We ran hybrid DFT (HSE06) on the (110) surface of Mn-Co-Ga compound MnCo3Ga4 (P4/mmm) (thickness t = 3.9 Å) and found that its average DOS within approximately ±0.2 eV of the Fermi level is 0.213 states/eV per atom, its electron spin polarization in an energy window around EF is 7.75 % and its largest on-site spin moment is 4.161 μB.
We ran r²SCAN+rVV10 on a neutral Sr vacancy in Sr3LaFe4O12 (Im-3m) (40-atom cell) (remark: doubtful) and found that its electron spin polarization in an energy window around EF is 6.80 % and its total spin magnetic moment of the cell is 31.24 μB.
We ran r²SCAN-L on silicon on the arsenic site (Si_As) in Pd3As (palladium arsenide) (P1) (substituted fraction x = 1/8) and found that its average DOS within approximately ±0.4 eV of the Fermi level is 0.450 states/eV per atom.
When a neutral Sc vacancy (12-fold site) in Sc4CoSb (C2/c) (24-atom cell, from the pure elements) is calculated with DFT-LDA (remark: doubtful: it includes the strain energy of another functional's geometry), the defect formation enthalpy ΔHf is 2.2 eV.
We ran r²SCAN+SOC on boron on the carbon site (B_C) in alpha-YC2 (substituted fraction x = 1/16) and found that its average DOS within approximately ±0.4 eV of the Fermi level is 0.246 states/eV per atom.
When LaAlPbGe (lanthanum aluminum lead germanide) (P3m1) is calculated with DFT (r2SCAN), the V/N is 27 Å^3/atom.
When a neutral vacant bismuth site (Va_Bi) in Ag-In-Bi compound Ag2In3Bi (Fmm2) (36-atom simulation cell, with respect to the elemental phases) is calculated with DFT (r2SCAN), the defect formation enthalpy ΔHf is 0.2 eV.
When a sheet of KOsOBr4 (C2/m) (1 layer) is calculated with rVV10, the E_f is -1.0 eV atom⁻¹.
When the (11-20) surface of HfTaB4 (P6/mmm) (6.2 Å film) is calculated with DFT (PBEsol), the surface energy per unit area is 3.3 J m-2.
We ran DFT (r2SCAN) on the (10-10) surface of Mo2PtC (molybdenum platinum carbide) (P-3m1) (thickness t = 5.0 Å) and found that its surface energy per unit area is 2.2 J m-2.
When MgZnSc4Se8 (magnesium zinc scandium selenide) (F-43m) is calculated with DFT (r2SCAN), the directionally averaged hole effective mass (harmonic mean) is 0.405 m_0 and the mixing energy relative to MgSc2Se4 and ZnSc2Se4 in the Fd-3m structure is 1.879 meV atom⁻¹.
When the Ti-Cu-Al-Ga compound Ti2Cu2Al11Ga (P1) (two widely spaced dopants) is calculated with HISS (remark: doubtful: it includes the strain energy of another functional's geometry), the energy change ΔE on forming the pair from isolated defects is -0.142 eV.
We ran WC on the (100) surface of Au-Sn compound Au3Sn4 (C2/m) (thickness t = 3.8 Å) and found that its average DOS within approximately ±0.2 eV of the Fermi level is 0.650 states/eV per atom.
We ran DFT (PBEsol) on La3IrO7 (Cmcm) and found that its V/N is 14 Å^3/atom.
When nitrogen on the oxygen site (N_O) (site 2 of 3) in HfTi3O8 (hafnium titanium oxide) (Immm) (substituted fraction x = 1/32) is calculated with optB88-vdW (remark: doubtful: it includes the strain energy of another functional's geometry), the substitutional energy is 4.8 eV.
When the (001) surface of Mg5In6Al (Immm) (20.4 Å film) is calculated with hybrid DFT (HSE06) (remark: doubtful: it includes the strain energy of another functional's geometry), the surface energy per unit area is 0.6 J m-2.